DFT results

Within HSE06 at r2SCAN's lattice, substitutional Si on the As site (Si_As) in GaAs (charge -1, Td symmetry) is found to have a ⟨d(Si–Ga)⟩ (defect Si, 4 neighbors, 64-site cell, 1 k-point) of 2.375 Å.